Calculated properties

clean (0001) surface of ruthenium, reaction BuSH → SBu* + H* (by S-H scission; BuSH = butanethiol), 1.01 nm² cell, gas at 10 Pa
functional: transition-state theory on optB88-vdW//r²SCAN+rVV10
remark: r2SCAN+rVV10 missed its lab check on sticking probabilities
Arrhenius activation energy of the reaction from the adsorbed state (250 °C): 0.11 eV
log10 of the rate constant of the reaction from the adsorbed state in s⁻¹ (250 °C): 11.2
log10 of the reverse rate constant in s⁻¹ (250 °C): -1.8
log10 of the reaction probability per collision (250 °C): 0.0

a-Al2O3 (7.2 OH/nm²), reaction O-H* + SiMe(NMe2)3 → O-SiMe(NMe2)2* + HNMe2 (SiMe(NMe2)3 = tris(dimethylamino)(methyl)silane), 1.11 nm² cell, gas at 10 Pa
functional: transition-state theory on r²SCAN+rVV10
remark: this method missed its lab check on sticking probabilities; a higher saddle may lie on the way; one patch of a glass that a learned potential made; the slab has a lower form
Arrhenius activation energy of the reaction from the adsorbed state (250 °C): 0.67 eV
log10 of the prefactor of the reaction from the adsorbed state in s⁻¹ (250 °C): 11.7
log10 of the rate constant of the reaction from the adsorbed state in s⁻¹ (250 °C): 5.3
log10 of the reaction probability per collision (250 °C): -7.1